Simulation summary

Compound & Space group & Functional & Imaginary part of the interband dielectric function at 3 eV & Imaginary part of the interband dielectric function at 5 eV \\
\hline
B$_{2}$IrPd$_{3}$ & No. 12 & r2SCAN & 12 & 7.7 \\
Ti2PtAu & P4/mmm & r2SCAN & 14 & 11 \\